DFT results

monoclinic HfO₂ [P2₁/c], complex formed by copper in an interstitial position and yttrium at the hafnium position, charge +1, spin 1/2, about C1 symmetry | DD-PBE0 on HSE06 geometries | total spin population on the Cu atoms 0.62 electrons | total spin population on the Hf atoms -0.01 electrons | total spin population on the O atoms 0.39 electrons | total spin population on the Y atoms 0.00 electrons
zincblende GaP, copper at the gallium position, charge 0, spin 1, about C3v symmetry | PBEsol on HSE06 geometries (remark: sensitive to the k-mesh) | total spin population on the Cu atoms 0.30 electrons | total spin population on the Ga atoms 0.25 electrons | total spin population on the P atoms 1.45 electrons